Q: What does DFT-PBEsol give for Pt2AgAu5 intermetallic (I4/mmm)?
A: The formation energy is 0.0 eV/atom.

Q: What does DFT-HSE06 give for Ga3AlPAs2Sb (P1)?
A: The formation energy is -0.4 eV/atom.

Q: What does MACE-MPA-0 (machine-learned potential) give for NaBiZr2O6 (sodium bismuth zirconium oxide) (Imm2)?
A: The formation energy is -2.7 eV/atom.

Task: estimate the N12 result for Sr2AlVO6 (Fm-3m).
Answer: formation energy -2.8 eV/atom

Q: What does WC give for ZrV5Ga2N2 (zirconium vanadium gallium nitride) (Amm2) (remark: doubtful: it includes the strain energy of another functional's geometry)?
A: The formation energy is -0.9 eV/atom.

Q: What does DFT-r2SCAN give for Pb5Se4Te (C2/m)?
A: The formation energy is -0.6 eV/atom.

Q: What does DFT (LDA) give for Ga3SbNAs3 (Amm2) (remark: doubtful: it includes the strain energy of another functional's geometry)?
A: The formation energy is 0.0 eV/atom.

Task: estimate the DFT (LDA) result for Hg6SSeTe4 (P3m1) (remark: doubtful: it includes the strain energy of another functional's geometry).
Answer: formation energy -0.1 eV/atom

Task: estimate the mBEEF result for Y4PSb3 (Cmmm).
Answer: formation energy -1.4 eV/atom

Q: What does PET-OMat-S (machine-learned potential) give for ZrHfSe2Te2 (P2/m) (remark: doubtful: it includes the strain energy of another functional's geometry)?
A: The formation energy is -1.1 eV/atom.

Task: estimate the DFT-PBEsol result for Zn2ZrTi intermetallic (P4mm).
Answer: formation energy -0.2 eV/atom

Q: What does WC give for CdCuAgSiSe4 (I-4) (remark: doubtful: it includes the strain energy of another functional's geometry)?
A: The formation energy is -0.3 eV/atom.

Task: estimate the AM05 result for PbCdCu2STe3 (Cm) (remark: doubtful: it includes the strain energy of another functional's geometry).
Answer: formation energy -0.2 eV/atom

Task: estimate the DFT-HSE06 result for K2LiSb (potassium lithium antimonide) (R3m).
Answer: formation energy -0.5 eV/atom

Q: What does DFT (LDA) give for MgPtAl5 intermetallic (P4/mmm)?
A: The formation energy is -0.4 eV/atom.

Q: What does DFT-r2SCAN give for Sc2Ni2Zn intermetallic (Immm)?
A: The formation energy is -0.5 eV/atom.